First-principles data

compound; system; method; remark; initial-state chemical shift of the In 1s binding energy from its mean in the defect-free film [eV]; initial-state In 1s core-level shift (CLS) from the same atom's binding energy in the pristine structure [eV]
underdense amorphous InGaZnO4 of density 5.24 g/cm³; "In atom (bonded to 6 O; 3.91 Å from the defect) at interstitial H (charge -1; as H on metal; nearest metals In at 1.8 Å, Zn at 2.0 Å, Zn at 2.4 Å, Zn at 2.5 Å and In at 3.2 Å)"; r²SCAN; "not checked against measurements; a learned potential made the glass; usually not the lowest form at this charge; without the cell's charged background, about 0.2 eV higher per unit of positive charge; with the core hole its sign may differ"; 0.30; -0.12